Calculated properties

r²SCAN on HSE06 geometries predicts that Ti$_\text{Hf}$-Sn$_\text{Hf}$ in monoclinic hafnium(IV) oxide (charge -1, spin 1/2, about C1 symmetry, nucleus: O with 3 Hf at 2.11 to 2.22 Å and 1 Ti at 2.19 Å, 2.19 Å from the atom with the most spin) (remark: in a test radical the isotropic part was over 25% off the all-electron value) has an isotropic ¹⁷O hyperfine coupling a of -0.48 MHz and an axial ¹⁷O hyperfine coupling b (A∥ = a + 2b) of -2.06 MHz.
DFT (r2SCAN) gives an O atom (bonded to 2 In and 2 Ga at 1.93 to 2.22 Å) in a-InGaO (In:Ga = 2:1) (melt-quench model no. 3, without defects) (remark: such values missed their lab check; a learned potential made the glass) a quadrupole coupling C_Q of ¹⁷O of -2.31 MHz and a field-gradient asymmetry η of 0.46.
DFT (r2SCAN) predicts that an O atom (bonded to 1 In and 2 Ga; 3.71 Å from the defect) at an O vacancy (charge +2; the missing O was bonded to 1 In and 2 Ga; nearest metals Ga at 2.1 Å, Ga at 2.3 Å, In at 3.2 Å, In at 3.4 Å and Ga at 3.5 Å) in amorphous In-Ga-Zn oxide (In:Ga:Zn = 1:2:1) (remark: such values missed their lab check; a learned potential made the glass; the structure isn't a minimum in HSE06; includes a lasting rearrangement of the glass) has a quadrupole coupling C_Q of ¹⁷O of 5.26 MHz and a field-gradient asymmetry η of 0.74.
DFT (r2SCAN) predicts that an O atom (bonded to 1 Ga and 2 Zn; 3.89 Å from the defect) at an O vacancy (charge 0; the missing O was bonded to 1 In, 1 Ga and 1 Zn; nearest metals In at 2.3 Å, Zn at 2.3 Å, Ga at 2.6 Å, Ga at 2.6 Å and Zn at 3.2 Å) in amorphous indium gallium zinc oxide with an atomic ratio of In:Ga:Zn = 1:4:1 (remark: such values missed their lab check; a learned potential made the glass; it may ionize in a larger cell; includes a lasting rearrangement of the glass) has a quadrupole coupling C_Q of ¹⁷O of -4.40 MHz and a field-gradient asymmetry η of 0.60.
hybrid DFT (HSE06) predicts that La on Hf's site next to Y on Hf's site in HfZrO4 [Pc] (polar orthorhombic phase, Hf and Zr in alternate (001) planes, charge -1, spin 1/2, about C1 symmetry, nucleus: O with 1 Zr at 2.07 Å, 1 O at 2.13 Å, 1 Y at 2.22 Å and 1 La at 2.29 Å, with the most spin) (remark: this charge is never the stable one) has a principal ¹⁷O hyperfine value (smallest in size) of 29.9 MHz, a principal ¹⁷O hyperfine value (middle in size) of 31.1 MHz, a principal ¹⁷O hyperfine value (largest in size) of -236 MHz and a core-polarization part of the isotropic ¹⁷O hyperfine coupling of 76.4 MHz.
DFT (PBEsol) gives the band of the wag of SH2 bonded to Zn (the 3rd highest in wavenumber of 3 such; one mode per cell) at the reacting site after the step S-H* + MoO2Cl2 → S-MoO2Cl* + HCl on ZB ZnS(110) at a coverage of 1 H$_{2}$S per top-layer Zn (2/3 as H$_{2}$S*, 1/3 as SH* + H*) (1.2 nm² per periodic cell) (remark: not checked against measurements; the product may have lower forms) an infrared intensity (per cell, field normal to the surface) of 0.9 km/mol.
r²SCAN+rVV10 gives the band of the bend of SeH bonded to Hf (mixed with the torsion of OH bonded to Si; one mode per cell) at the reacting site after the step O-HfCl3* + H2Se → O-HfCl2(SeH)* + HCl (earlier: HfCl4 binds at O-H and loses Cl as HCl) on α-cristobalite SiO$_{2}$(101) slab bearing 4.9 single silanols (≡Si-OH) per square nanometer of surface (1.6 nm² per periodic cell) (remark: not checked against measurements; the product may have lower forms; less sure, as it couples to atoms that were held) an infrared intensity (per cell, field normal to the surface) of 0.8 km/mol.
DFT (r2SCAN) gives an In atom (bonded to 5 O; to 6 O without the defect; 3.08 Å from the defect) at an O vacancy holding one H (charge +1; as H on metal; the missing O was bonded to 3 Ga; nearest metals Ga at 1.9 Å, Ga at 1.9 Å, Ga at 2.6 Å, In at 3.2 Å and Ga at 3.3 Å) in amorphous In-Ga oxide (In:Ga = 1:2) (remark: not checked against measurements; a learned potential made the glass; without the cell's charged background, about 0.2 eV higher per unit of positive charge; with the core hole its sign may differ) an initial-state In 1s binding-energy shift (relative to its element's mean in the defect-free film) of 0.06 eV and an initial-state In 1s binding-energy shift (relative to the same atom without the defect) of 0.28 eV.
DFT (PBEsol) predicts that the band of the antisymmetric deformation of GeH3 bonded to Si (mixed with the antisymmetric deformation of GeH3 bonded to Ge; 2 modes per cell) at the reacting site after the step Ge2H6(g) → GeH3* + GeH3* (at the two atoms of one dimer (bare Si and bare Ge)) on Si(001)-(2×1) slab with the remaining surface sites passivated by hydrogen (2.4 nm² per periodic cell) (remark: not checked against measurements; the product may have lower forms) has an infrared intensity (per cell, field normal to the surface) of 2.0 km/mol.
LAK on r²SCAN geometries predicts that an O atom (bonded to 2 Ga and 1 Zn; 3.90 Å from the defect) at interstitial H (charge -1; as a hydroxyl; nearest metals Ga at 2.4 Å, Ga at 2.6 Å, Ga at 2.9 Å, Zn at 3.0 Å and Ga at 3.1 Å) in a-GaZnO (Ga:Zn = 2:1) (remark: such values missed their lab check; a learned potential made the glass; metals trap two of the electrons; the sign means little, as η is near 1) has a quadrupole coupling C_Q of ¹⁷O of 5.05 MHz.
HISS predicts that Zn_Hf near the a-HfO$_{2}$/a-InGa$_{3}$Zn$_{2}$O$_{8}$ interface (z = 1.0 Å into a-HfO$_{2}$ (z = 0 at interface 1), bonding neighbors: 5 O) (remark: one site in one model; involves a charge at which the stack's own anions bond to each other; not converged with the cell's size; the same calculation in HSE06 missed its lab check) has a transition level above valence band of amorphous InGa3Zn2O8 (0/-2) of 2.54 eV.
r²SCAN+rVV10 gives polar orthorhombic (Pca21) Hf0.5Zr0.5O2 with Al on 12.5% of the cation sites and compensating vacancies on 3.12% of the O sites ((001) film at 0% biaxial strain, one quasi-random Hf14Zr14Al4O62 cell, uniform polarization reversal through the tetragonal structure) (remark: not checked against measurements; a more distorted form of the stress-free polar phase is lower; the tetragonal structure is distorted; the reversed state isn't stable) a barrier to reach the tetragonal phase of 4.6 meV per formula unit.
DD-PBE0 on HSE06 geometries gives Ge$_\text{Al}$-Ga$_\text{Al}$ in sapphire (aluminum(III) oxide) (q = 0, S = 1/2, approximately C3 symmetry) (remark: this charge is never the stable one) a net spin on all the Al atoms of 0.01 electrons, a net spin on all the Ga atoms of 0.00 electrons, a net spin on all the Ge atoms of 0.40 electrons and a net spin on all the O atoms of 0.59 electrons.
DFT (r2SCAN) predicts that In-doped Ir Σ5 (210)[001] symmetric tilt grain boundary (fcc) (solute on the Ir site 1.2 Å away from the interface plane, boundary area of 0.83 nm² per solute atom) (remark: this method missed its lab check) has a segregation energy from a substitutional site in bulk Ir (negative if bound) of -0.51 eV.
ωB97M-V/SMD//B3LYP-D4 gives the aqueous cleavage of the Ge-O bond of Ge(GeH3)(OH)2-OGeH3 (a cluster model of germanium's native oxide) by F⁻ (3 extra explicit H2O, [etchant] = 1 M, associative pathway) (remark: this method missed its lab check) a Gibbs energy of the reactant complex relative to the separated reactants (25 °C) of 27.9 kJ/mol, a Gibbs energy of the first transition state relative to the separated reactants (Ge-F forms, 25 °C) of 43.5 kJ/mol, a Gibbs energy of the intermediate relative to the separated reactants (adduct, 25 °C) of 30.4 kJ/mol, a Gibbs energy of the second transition state relative to the separated reactants (Ge-O breaks, 25 °C) of 76.8 kJ/mol and a Gibbs energy of the product complex relative to the separated reactants (25 °C) of 34.5 kJ/mol.
HSE06 at r²SCAN's lattice gives H$_\text{i}$-C$_\text{B}$ in cubic boron nitride (charge -2, C1 but nearly Cs symmetry, local vibrational mode: the 3rd highest of 3, a bend or wag of H across its bond to C) a harmonic wavenumber of 1439 cm-1.
DFT (r2SCAN) predicts that an In atom (bonded to 5 O and 1 H; to 6 O without the defect; 2.36 Å from the defect) (the higher in coupling of 2 such) at an O vacancy holding two H (charge +2; as one H on metal and a hydroxyl; the missing O was bonded to 2 In and 2 Ga; nearest metals Ga at 1.8 Å, In at 2.4 Å, Ga at 2.4 Å, In at 2.4 Å and Ga at 3.4 Å) in amorphous In-Ga oxide (In:Ga = 3:1) (remark: such values missed their lab check, which had only other elements; a learned potential made the glass) has a quadrupole coupling C_Q of ¹¹⁵In of -240 MHz and a field-gradient asymmetry η of 0.80.
r²SCAN+rVV10 predicts that a C atom (in C2H6AlO; bonded to 3 H and C) of the adsorbed product of the step O-AlEt2* + H2O → O-AlEt(OH)* + C2H6 (earlier: AlEt3 monomer binds at O-H and loses Et as C2H6) on amorphous InGaZnO4 with 6.9 OH per nm² (coverage 0.86 per nm²) (remark: one small patch, and a learned potential made the glass; the surface is metastable, as it has a lower form; the product may have lower forms) has a shortest bond length C-H of 1.09 Å, a longest bond length C-H of 1.10 Å, a bond length C-C of 1.54 Å and a height above the adsorbate-free surface's top heavy atom of 2.0 Å.
r²SCAN-D4/SMD//B3LYP-D4 predicts that the transformation of HOCl plus SiH$_{2}$(GeH$_{3}$)$_{2}$ into HCl plus SiH(OH)(GeH$_{3}$)$_{2}$ under aqueous conditions (1 molar in pure water, molecules treated as undissociated, explicit solvent omitted) (remark: checked against only a few measurements) has a Gibbs energy of reaction at 25 °C of -316.5 kJ/mol.
hybrid DFT (HSE06) predicts that N$_\text{O}$-Mg$_\text{Zr}$ in monoclinic zirconium(IV) oxide (charge +2, spin 1/2, on the O site with 3 Zr at a mean 2.09 Å, about C1 symmetry, nucleus: Zr with 6 O at 2.00 to 2.30 Å and 1 N at 2.63 Å, 2.63 Å from the atom with the most spin) has a quadrupole coupling eQVzz/h of ⁹¹Zr of 56.0 MHz, a field-gradient asymmetry η of 0.36, a net spin on the atom (in its Voronoi cell) of 0.025 electrons, a net p spin on the atom (in its PAW sphere) of 0.001 electrons, a net d spin on the atom (in its PAW sphere) of 0.015 electrons and a net f spin on the atom (in its PAW sphere) of 0.001 electrons.
ωB97M-V/SMD//B3LYP-D4 with 12 explicit outer waters plus a DLPNO-CCSD(T) correction found without them gives the conversion of [Sb(C$_{2}$H$_{4}$NO$_{2}$)(OH)$_{2}$(H$_{2}$O)] to [Sb(C$_{2}$H$_{4}$NO$_{2}$)$_{2}$(OH)(H$_{2}$O)] in water with uptake of C$_{2}$H$_{5}$NO$_{2}$ and release of H$_{2}$O (ligand, in any protonation state: glycinate) (remark: not checked against measurements, and ωB97M-V/SMD's mean absolute error on binding constants is 2.5 log units; a species may have a lower form) a log10 of the equilibrium constant at 25 °C of 1.5.
LC-ωPBE-D3(BJ)/SMD//B3LYP-D4 with no outer waters predicts that the aqueous conversion of [Cu(C6H4O2)2]³⁻ (roughly seesaw, singlet, ligand bound by 4 phenolic O) to [Cu(C6H4O2)2]³⁻ (T-shaped, singlet, ligand bound by 3 phenolic O) (ligand, in any protonation state: catecholate) (remark: not checked against measurements) has a standard Gibbs energy change at 25 °C of -3.4 kJ/mol.
r²SCAN ΔSCF on r²SCAN+rVV10 geometries predicts that an F atom (bonded to Ta; accepting an H bond from N; one of 5 alike) of intact adsorbed TaF5 on (0001)-oriented β-Si$_{3}$N$_{4}$ with surface concentrations of 6.0 × 10¹⁴ NH$_{2}$/cm² and 6.0 × 10¹⁴ NH/cm² (adsorbed at a surface density of 0.67 × 10¹⁴ per cm²) (remark: not checked against measurements) has a core-level F 1s binding-energy shift (relative to F bonded to Ta in gaseous TaF5, a mean over 5 such atoms) of -3.47 eV, an initial-state part of the F 1s shift (relative to F bonded to Ta in gaseous TaF5, a mean over 5 such atoms) of -2.19 eV and a final-state (screening) part of the F 1s shift (relative to F bonded to Ta in gaseous TaF5, a mean over 5 such atoms) of -1.28 eV.
DFT (r2SCAN) gives an ordered alloy with Ga on 1 of 16 Cu sites in Cu [Fm-3m] (neutral Cu15Ga cell of symmetry Im-3m, in tension along [110], other stresses relaxed) a volume change (at 8.1% tensile strain) of 1.4 %, a volume change (at 8.8% tensile strain) of 1.4 % and a volume change (at 10% tensile strain) of 1.3 %.
r²SCAN+rVV10 gives the reaction O-H* + InMe3 → O-InMe2* + CH4 (first ligand exchange) on hydroxylated wurtzite ZnO(10$\bar{1}$0) with 3.0 terminal OH, 3.0 bridging OH and 3.0 H$_{2}$O per nm² (in-plane supercell area 1.34 nm²) (remark: this method missed its lab check on barriers) a transition-state energy (relative to the separated reactants) of -0.49 eV and a reverse barrier (from the adsorbed products) of 1.91 eV.
DFT (r2SCAN) predicts that Bi$_\text{La}$ in A-type lanthanum sesquioxide (charge -2, atom: O with 3 La at 2.26 to 2.34 Å, 3.4 Å from the defect) (remark: metastable, as the same atoms form a lower defect) has a Bader charge of O (ground state) of -1.34 e and a change in the Bader charge of O (from the perfect crystal) of 0.02 e.
HSE06 on r²SCAN+rVV10 geometries predicts that wurtzite-structure AlN containing 4.17 at.% beryllium and 4.17 at.% germanium relative to total cations (fully relaxed, one Al$_{44}$Be$_{2}$Ge$_{2}$N$_{48}$ SQS, uniform switching through the layered hexagonal (P6_3/mmc) structure) has a theoretical band gap (at the transition state) of 4.19 eV.
r²SCAN+rVV10 predicts that the reaction Si-O + H2 → Si-H + H-O of one molecule with one Si-O bond in amorphous SiO_x (x = 1.5) in a supercell of composition Si$_{44}$O$_{66}$ (at one 1.62 Å bond picked as typical, with the attacked Si bonded to 3 O and 1 Si, and the leaving O to 2 Si at an angle of 148° to the bond, at the transition state) (remark: the glass is a bond-switching model) has an imaginary wavenumber with the rest of the glass held still of 925 cm-1, a distance from the attacked Si to the leaving O of 1.96 Å, a distance from the attacked Si to the molecule's attacking H of 1.63 Å, a distance from the molecule's attacking H to the transferred H of 1.04 Å and a distance from the leaving O to the transferred H of 1.18 Å.
r²SCAN+rVV10 predicts that one N atom on free-standing graphene with a divacancy whose 4 rim atoms each carry one H (at the transition state for permeation) has a harmonic wavenumber of the guest with the sheet held still (highest mode) of 757 cm-1, a harmonic wavenumber of the guest with the sheet held still (2nd highest mode) of 419 cm-1 and a harmonic wavenumber of the guest with the sheet held still (3rd highest mode, negative if imaginary) of -240 cm-1.
LC-ωPBE-D3(BJ)/SMD//B3LYP-D4 gives H$_{3}$O⁺-promoted acid hydrolysis of the Si-Br bond of the halogen-etched Si model cluster Si(SiH$_{3}$)$_{3}$-Br in water (no further explicit waters, etchant at 1 mol/L, direct path with no adduct) (remark: this method missed its lab check; with so few waters the separated reactants lie too high, so the etchant seems too reactive) a Gibbs energy of the reactant complex relative to the separated reactants (25 °C) of 27.0 kJ/mol, a Gibbs energy of the transition state relative to the separated reactants (Si-O forms, Si-Br breaks and H transfer, 25 °C) of 207.3 kJ/mol and a Gibbs energy of the product complex relative to the separated reactants (25 °C) of 70.2 kJ/mol.
HSE06 on r²SCAN+rVV10 geometries predicts that tetragonal (P42/nmc) ZrO2 with Al on 12.5% of the cation sites and W on 6.25% of the cation sites (stress-free, one quasi-random Zr26Al4W2O64 cell) (remark: the same calculation in r2SCAN+rVV10 missed its lab check; the tetragonal cell is distorted, and is tetragonal only on average) has an energy relative to the monoclinic phase of 15.7 meV per formula unit.
DFT (r2SCAN) predicts that Mg migration by the vacancy mechanism in MoC [P-6m2] (on Mo's site, paired with a vacancy of Mo) has a Bader charge of Mg (at the transition state) of 1.64 e, a magnetic moment of Mg (at the transition state) of 0 μB, a relaxation volume (at the transition state) of 0.1 Å³, a shortest Mg-C distance (at the transition state) of 2.14 Å and a shortest Mg-Mo distance (at the transition state) of 2.51 Å.